ordered Hf0.5Zr0.5O2 (Pc), Mn-on-Hf substitution (Mn_Hf), polar orthorhombic phase, Hf and Zr in alternate (001) planes, charge +1, spin 2, about C1 symmetry, nucleus: O with 1 Mn at 1.90 Å, 1 Hf at 2.10 Å and 1 Zr at 2.26 Å, 1.9 Å from the atom with the most spin; DD-PBE0 on HSE06 geometries (remark: a state with opposed spins is lower; the ground state is unsure); ¹⁷O hyperfine coupling (Axx + Ayy + Azz)/3 -5.93 MHz; uniaxial hyperfine constant b of the oxygen-17 nucleus (A∥ = a + 2b) -9.00 MHz; CQ(¹⁷O) -3.52 MHz; spin density integrated over the atom's Voronoi cell 0.177 electrons
ferroelectric orthorhombic hafnium(IV) oxide, Zr–O complex (Zr_Hf–O_i), charge +1, spin 1/2, about C1 symmetry, nucleus: O with 2 Hf at 2.04 to 2.15 Å and 1 Zr at 2.18 Å, 2.44 Å from the atom with the most spin; HSE06 (remark: this charge is never the stable one; the electron may be partly the host's own); ¹⁷O hyperfine coupling (Axx + Ayy + Azz)/3 -5.08 MHz; uniaxial hyperfine constant b of the oxygen-17 nucleus (A∥ = a + 2b) -7.55 MHz; CQ(¹⁷O) 1.42 MHz; EFG asymmetry (Vxx − Vyy)/Vzz 0.79; spin density integrated over the atom's Voronoi cell 0.042 electrons; net s-electron spin within the atom's projector augmented-wave sphere 0.001 electrons
θ-aluminum(III) oxide, vacancy–H complex (V_Al–H_i), charge 0, spin 1, on the Al site with 4 O at a mean 1.77 Å, about C1 symmetry, nucleus: O with 4 Al at 1.80 to 2.03 Å, 2.64 Å from the atom with the most spin; HSE06; ¹⁷O hyperfine coupling (Axx + Ayy + Azz)/3 -3.35 MHz; uniaxial hyperfine constant b of the oxygen-17 nucleus (A∥ = a + 2b) -2.77 MHz; CQ(¹⁷O) -0.97 MHz; EFG asymmetry (Vxx − Vyy)/Vzz 0.68; spin density integrated over the atom's Voronoi cell 0.029 electrons; net s-electron spin within the atom's projector augmented-wave sphere 0.001 electrons
monoclinic zirconium(IV) oxide, Cr-on-Zr substitution (Cr_Zr), charge -1, spin 3/2, about C1 symmetry, nucleus: O with 1 Cr at 1.93 Å and 2 Zr at 2.02 to 2.14 Å, 1.93 Å from the atom with the most spin; r2SCAN on HSE06 geometries (remark: in a test radical the isotropic part was over 25% off the all-electron value); ¹⁷O hyperfine coupling (Axx + Ayy + Azz)/3 1.17 MHz; uniaxial hyperfine constant b of the oxygen-17 nucleus (A∥ = a + 2b) 1.58 MHz
low quartz (silicon(IV) oxide), Ag-on-Si substitution (Ag_Si), charge +1, spin 1, about C1 symmetry, nucleus: O with 1 Si at 1.63 Å and 1 Ag at 1.89 Å, 2.88 Å from the atom with the most spin; HSE06 (remark: a lower, rearranged state exists; may be spin-contaminated); ¹⁷O hyperfine coupling (Axx + Ayy + Azz)/3 4.20 MHz; uniaxial hyperfine constant b of the oxygen-17 nucleus (A∥ = a + 2b) 23.7 MHz; CQ(¹⁷O) -9.10 MHz; EFG asymmetry (Vxx − Vyy)/Vzz 0.57; spin density integrated over the atom's Voronoi cell -0.255 electrons; net s-electron spin within the atom's projector augmented-wave sphere -0.003 electrons
monoclinic gallium sesquioxide, Be-on-Ga substitution (Be_Ga), charge +1, spin 1, on the Ga site with 4 O at a mean 1.84 Å, about C1 symmetry, nucleus: O with 3 Ga at 1.87 to 1.99 Å, 4.65 Å from the atom with the most spin; PBEsol on HSE06 geometries (remark: a lower, rearranged state exists); ¹⁷O hyperfine coupling (Axx + Ayy + Azz)/3 -15.4 MHz; uniaxial hyperfine constant b of the oxygen-17 nucleus (A∥ = a + 2b) -19.1 MHz; CQ(¹⁷O) 1.31 MHz; spin density integrated over the atom's Voronoi cell 0.239 electrons